First-principles data

YPt2Si2 (space group I4/mmm, No. 139) was studied in DFT (r2SCAN) (remark: not checked against measurements; the lattice has imaginary phonons at 295 K in one or more functionals), where its Y s-orbital share of the PDOS at E_F equals 2 %, its Y p-orbital share of the PDOS at E_F equals 1 %, its Y d contribution to the projected density of states at the Fermi level equals 25 %, its Pt s-orbital share of the PDOS at E_F equals 3 %, its Pt p-orbital share of the PDOS at E_F equals 3 % and its Pt d contribution to the projected density of states at the Fermi level equals 38 %.